Simulation summary

Task: estimate the DFT (r2SCAN) result for KAlO3 (P4mm).
Answer: formation energy -1.67 eV/atom

Task: estimate the DFT-PBEsol result for ZnBaSi3 (I4mm).
Answer: formation energy -0.26 eV/atom